Simulation summary

| Compound | Symmetry | System | Theory | Result |
|---|---|---|---|---|
| A15 V3Ge | - | shear strain of +5.4% between the [110] and [001] directions | MACE-MPA-0 (machine-learned potential) | energy relative to the unstrained cell 7.534 meV/atom; shear stress 3.493 GPa |
| MgTe | #216 | (110)-plane biaxial strain: +0.5% | WC | energy relative to the unstrained cell 0.293 meV/atom; mean in-plane stress, positive in tension 0.265 GPa |
| NbHf3O8 | #65 | ε_[001] = -1%, uniaxial | MACE-MPA-0 (machine-learned potential) | energy relative to the unstrained cell 0.696 meV/atom; uniaxial stress, positive in tension -2.072 GPa |
| stannite-type CdCu2GeTe4 | - | (001)-plane biaxial strain: -1.2% | GGA-PBEsol | energy relative to the unstrained cell 1.652 meV/atom; mean in-plane stress, positive in tension -0.766 GPa |